Simulation summary

Calculations on HfZrPdZn in P4mm, no. 99 with LDA yield a density of states within about 0.2 eV of the Fermi level of 0.876 states/eV per atom and a mean Fermi velocity of 2.947 10⁵ m/s.